Computed values

Ta4MnGe [P4/mcc] was studied in DFT-r2SCAN, where its avg. Bader vol. (Ta) equals 16.8 Å3, its avg. Bader vol. (Mn) equals 14.4 Å3 and its avg. Bader vol. (Ge) equals 18.0 Å3.
Rb2Sn2S5 [C2/c] was studied in r2SCAN+rVV10, where its avg. Bader vol. (Rb) equals 26.9 Å3, its avg. Bader vol. (Sn) equals 16.9 Å3 and its avg. Bader vol. (S) equals 32.0 Å3.
Within DFT-r2SCAN, In$_{3}$La$_{2}$Si [Pmm2] is found to have an avg. Bader vol. (La) of 25.5 Å3, an avg. Bader vol. (In) of 29.0 Å3 and an avg. Bader vol. (Si) of 27.1 Å3.
SrCo3Pd4O12 [Im-3] was studied in r2SCAN+U, where its avg. Bader vol. (Sr) equals 14.7 Å3, its avg. Bader vol. (Co) equals 9.2 Å3, its avg. Bader vol. (Pd) equals 11.2 Å3 and its avg. Bader vol. (O) equals 10.6 Å3.